First-principles data

Within r2SCAN and r2SCAN+rVV10, Ba4GeSiS8 (space group Pmc21) (remark: signs depend on the cell's orientation) is found to have a r42 (electronic contribution) of -0.13 pm/V, a r51 (electronic contribution) of 0.12 pm/V, a r23 (electronic contribution) of -0.14 pm/V, a r13 (electronic contribution) of 0.11 pm/V and a r33 (electronic contribution) of 0.14 pm/V.
3R-zirconium dichloride was studied in r2SCAN and r2SCAN+rVV10 (remark: signs depend on the cell's orientation), where its r22 (electronic contribution) equals 5.80 pm/V, its r33 (electronic contribution) equals 0.98 pm/V, its r51 (electronic contribution) equals 0.28 pm/V and its r13 (electronic contribution) equals 0.09 pm/V.
Within DFT (r2SCAN), ScP3O9 (space group Cc) (remark: signs depend on the cell's orientation) is found to have a r42 (electronic contribution) of 0.49 pm/V, a r23 (electronic contribution) of 0.49 pm/V, a r11 (electronic contribution) of 0.27 pm/V, a r13 (electronic contribution) of -0.13 pm/V, a r33 (electronic contribution) of -0.15 pm/V and a r21 (electronic contribution) of 0.03 pm/V.
triclinic BaAu₂GeSe₃S (space group P1, triclinic) was studied in r2SCAN and r2SCAN+rVV10 (remark: signs depend on the cell's orientation), where its r21 (electronic contribution) equals 2.39 pm/V, its r31 (electronic contribution) equals -2.14 pm/V, its r62 (electronic contribution) equals 2.04 pm/V, its r53 (electronic contribution) equals -1.73 pm/V, its r12 (electronic contribution) equals 0.79 pm/V and its r61 (electronic contribution) equals 0.97 pm/V.